e + IrF3(NH2) → F + IrF2(NH2)+ + 2e (dissociative ionization, gas phase) | r2SCAN-D4//ωB97X-D3(BJ) (remark: not checked against measurements) | thermochemical threshold energy at 0 K: 12.72 eV
gas-phase ion-pair formation e⁻ + Ir(Me-amd)(C2H4)2 → Ir(Me-amd)(C2H4)⁻ + C2H4⁺ + e⁻, Me-amd: N,N'-dimethylacetamidinato | r2SCAN-D4//ωB97X-D3(BJ) (remark: not checked against measurements) | thermochemical threshold energy at 0 K: 11.48 eV
appearance of F⁺ from gaseous SiFCl3 under electron impact (co-products: SiCl3 + 2 e⁻) | B2GP-PLYP-D3(BJ)//ωB97X-D3(BJ) (remark: not checked against measurements) | thermochemical threshold energy at 0 K: 23.90 eV
reaction AsOBr3(g) + e⁻ → AsBr3(g) + O⁻(g) | ωB97M-V//ωB97X-D3(BJ) (remark: not checked against measurements) | thermochemical threshold energy at 0 K: 1.44 eV
reaction PH2Br(g) + e⁻ → PH2(g) + Br⁻(g) | r2SCAN-D4//ωB97X-D3(BJ) (remark: not checked against measurements) | thermochemical threshold energy at 0 K: -0.63 eV
gas-phase dissociative electron attachment e⁻ + Cl2 → Cl⁻ + Cl, parent molecule: chlorine | ωB97M-V//ωB97X-D3(BJ) (remark: not checked against measurements) | thermochemical threshold energy at 0 K: -1.09 eV
appearance of F⁺ from gaseous PF3 under electron impact (co-products: PF2 + 2 e⁻) | ωB97M-V//ωB97X-D3(BJ) (remark: not checked against measurements) | thermochemical threshold energy at 0 K: 23.08 eV
gas-phase dissociative ionization e⁻ + InMe2(StBu) → InMe2 + StBu⁺ (rearranged) + 2 e⁻ | ωB97M-V//ωB97X-D3(BJ) (remark: not checked against measurements) | thermochemical threshold energy at 0 K: 9.53 eV